DFT results

gaseous TiF4(NH3) (name: amminetetrafluorotitanium) was studied in ωB97M-V without VV10//ωB97X-D3(BJ) (remark: not checked against measurements), where its average static electronic dipole polarizability equals 6.89 Å3.
Within ωB97M-V without VV10//ωB97X-D3(BJ), gaseous Hf(CF3)(OMe)3 (name: trimethoxo(trifluoromethyl)hafnium) (remark: not checked against measurements) is found to have an average static electronic dipole polarizability of 16.2 Å3.
Within ωB97M-V without VV10//ωB97X-D3(BJ), gaseous AlH2Me (name: dihydrido(methyl)aluminium) (remark: not checked against measurements) is found to have an average static electronic dipole polarizability of 6.48 Å3.
Within ωB97M-V without VV10//ωB97X-D3(BJ), gaseous Se(NMe2) (name: (dimethylamido)selenium) (remark: not checked against measurements) is found to have an average static electronic dipole polarizability of 10.2 Å3.
gaseous PtOCl (name: chlorooxoplatinum) was studied in ωB97M-V without VV10//ωB97X-D3(BJ) (remark: not checked against measurements; a ground state's spin is unsure; spin-contaminated), where its average static electronic dipole polarizability equals 8.30 Å3.
Within ωB97M-V without VV10//ωB97X-D3(BJ), gaseous WF2Cl (name: chlorodifluorotungsten) (remark: not checked against measurements) is found to have an average static electronic dipole polarizability of 7.91 Å3.
Within ωB97M-V without VV10//ωB97X-D3(BJ), gaseous MoF5 (name: molybdenum pentafluoride) (remark: not checked against measurements) is found to have an average static electronic dipole polarizability of 6.38 Å3.
gaseous AlCl (name: aluminium monochloride) was studied in ωB97M-V without VV10//ωB97X-D3(BJ) (remark: not checked against measurements), where its average static electronic dipole polarizability equals 7.84 Å3.
Within ωB97M-V without VV10//ωB97X-D3(BJ), gaseous TiCl4(OH2) (name: aquatetrachlorotitanium) (remark: not checked against measurements) is found to have an average static electronic dipole polarizability of 15.5 Å3.
Within ωB97M-V without VV10//ωB97X-D3(BJ), gaseous AuMe2(PMe3) (name: dimethyl(trimethylphosphine)gold) (remark: not checked against measurements) is found to have an average static electronic dipole polarizability of 20.4 Å3.
Within ωB97M-V without VV10//ωB97X-D3(BJ), gaseous RuI3 (name: ruthenium triiodide) (remark: not checked against measurements) is found to have an average static electronic dipole polarizability of 23.9 Å3.
gaseous Zr(OMe)4 (name: tetramethoxozirconium) was studied in ωB97M-V without VV10//ωB97X-D3(BJ) (remark: not checked against measurements), where its average static electronic dipole polarizability equals 17.0 Å3.